DFT results

Task: estimate the DFT-PBEsol result for Co2NBr (P3m1) (remark: doubtful).
Answer: formation energy 0.12 eV per atom

Task: estimate the MACE-MPA-0 (machine-learned potential) result for Ti4Zr3N7 (R3m) (+3% uniaxial strain along [0001], other dimensions held).
Answer: energy relative to the unstrained cell 12.13 meV/atom and uniaxial stress, positive in tension 11.74 GPa

Task: estimate the DFT-PBE result for Al2InSbAs2 (Imm2).
Answer: density 4.434 g/cm³, mean distance to the nearest neighbour 2.570 Å, lattice constant a 4.253 Å, lattice constant b 4.282 Å, lattice constant c 18.11 Å and mean distance from the Sb site to its 4 nearest neighbours 2.727 Å

Task: estimate the SCAN result for Ag7Li (Fm-3m).
Answer: formation energy -0.06 eV per atom

Q: What does DFT (LDA) give for Pb2TiSnO6 (P4/mmm) (on the lattice of Ba2TiSnO6)?
A: The mean distance to the nearest neighbour is 2.153 Å and the mean distance from the Pb site to its 12 nearest neighbours is 2.847 Å.

Task: estimate the DFT-PBEsol result for CuAu-I-type PdMn (remark: not the ground state).
Answer: net magnetic moment 2.20 μB per atom

Q: What does LAK give for HgPt2Te3 (P-3m1)?
A: The calculated band gap is 0.00 eV.

Task: estimate the DFT (r2SCAN) result for HfSiC2 (P3m1) (on the lattice of TiSiC2).
Answer: mean electron effective mass 0.72 electron masses